Simulation summary

According to AMSET in r2SCAN with spin-orbit coupling, CaSnN2 (space group R-3m, #166) (temperature: 300, carriers: holes, doping: 19) has an AMSET thermopower at 300 K for 10¹⁹ cm⁻³ hole doping of 427 uV/K. At the AMSET (r2SCAN's bands fitted to HSE06's, with spin-orbit coupling) level, Al4O2(BO4)(BO3) (space group Cmc21) (temperature: 300, bands: hse06, carriers: holes, doping: 19) shows an AMSET thermopower at 300 K for 10¹⁹ cm⁻³ hole doping of 485 uV/K, a p-type PF_max (AMSET, 300 K) of 7.7 μW/(cm K²) and a maximum p-type thermoelectric figure of merit at 300 K (assumed κL) of 0.20. According to AMSET in r2SCAN with spin-orbit coupling, LuSI (space group R-3m, #166) (temperature: 300, carriers: holes, doping: 19) has an AMSET thermopower at 300 K for 10¹⁹ cm⁻³ hole doping of 261 uV/K. According to AMSET without the carriers' screening of phonons (r2SCAN's bands fitted to HSE06's, with spin-orbit coupling), LiBiS2 (space group R-3m) (temperature: 300, bands: hse06, carriers: holes, doping: 19) has an AMSET thermopower at 300 K for 10¹⁹ cm⁻³ hole doping of 273 uV/K, a p-type PF_max (AMSET, 300 K) of 2.8 μW/(cm K²) and a maximum p-type thermoelectric figure of merit at 300 K (assumed κL) of 0.07. At the AMSET (r2SCAN's bands fitted to HSE06's, with spin-orbit coupling) level, YHPo (space group P-6m2, #187) (temperature: 300, bands: hse06, carriers: holes, doping: 19) shows an AMSET thermopower at 300 K for 10¹⁹ cm⁻³ hole doping of 222 uV/K. According to AMSET (r2SCAN's bands fitted to HSE06's, with spin-orbit coupling), KSbS2 (space group C2/c) (temperature: 300, bands: hse06, carriers: holes, doping: 19) has an AMSET thermopower at 300 K for 10¹⁹ cm⁻³ hole doping of 280 uV/K, a p-type PF_max (AMSET, 300 K) of 3.9 μW/(cm K²) and a maximum p-type thermoelectric figure of merit at 300 K (assumed κL) of 0.10.